{"formula": "the reaction Ir(C2H4)2(Cp)* → Ir(C2H4)(Cp)* + C2H4* on Al/Ir-terminated IrAl(110)", "xc": "RPBE//rev-vdW-DF2", "remark": "only an estimate, as no saddle converged; the reactant is unbound in this method, so this means little", "activation energy from the adsorbed reactant [eV]": 2.09}
{"formula": "CHCH2CHC(ads) → CCH2CHC(ads) + H(ads) on the Rh(211) surface", "xc": "optB88-vdW//rev-vdW-DF2", "remark": "the same calculation in rev-vdW-DF2 missed its lab check", "activation energy from the adsorbed reactant [eV]": 0.58}
{"formula": "elementary step cyclo[CH2CH2CH2CH2CH2]* ⟶ cyclo[CH2CH2CH2CH2CH]* + H* on the Ru/Si-terminated (110) facet of RuSi in the CsCl structure", "xc": "rev-vdW-DF2", "remark": "this method missed its lab check", "activation energy from the adsorbed reactant [eV]": 1.04, "transition-state energy relative to the gas-phase reactant [eV]": 0.48}
{"formula": "the reaction CH3O* → CH3* + O* on Al-terminated γ-TiAl(110)", "xc": "r²SCAN+rVV10//rev-vdW-DF2", "remark": "the same calculation in rev-vdW-DF2 missed its lab check; the energy of spin polarization is rev-vdW-DF2's; the program warned about an electronic state; the slab's lower magnetic state isn't used", "activation energy from the adsorbed reactant [eV]": 1.25}
{"formula": "reaction Sc(Cp)* → Sc* + (Cp)* on Sc/Si-terminated ScSi(010) (axes c < a < b)", "xc": "r²SCAN+rVV10//rev-vdW-DF2", "remark": "the same calculation in rev-vdW-DF2 missed its lab check; the program warned about an electronic state; DFT didn't follow the whole path", "activation energy from the adsorbed reactant [eV]": 1.42}
{"formula": "the reaction SiH3OH* → SiH2OH* + H* on Mo(321)", "xc": "rev-vdW-DF2", "remark": "this method missed its lab check; it probably has a faster way to split", "activation energy from the adsorbed reactant [eV]": 0.13, "transition-state energy relative to the gas-phase reactant [eV]": -2.27}
{"formula": "H loss from cyclo[CCHCHCHCHCH]* to the surface, giving cyclo[CCCHCHCHCH]* + H*, on Ir(211)", "xc": "r²SCAN+rVV10//rev-vdW-DF2", "remark": "the same calculation in rev-vdW-DF2 missed its lab check", "activation energy from the adsorbed reactant [eV]": 1.05}
{"formula": "HCN(a) → CH(a) + N(a) step on the TiN(100) slab with a terminating layer of N and Ti atoms", "xc": "r²SCAN+rVV10//rev-vdW-DF2", "remark": "the same calculation in rev-vdW-DF2 missed its lab check", "activation energy from the adsorbed reactant [eV]": 2.65, "transition-state energy relative to the gas-phase reactant [eV]": 1.75}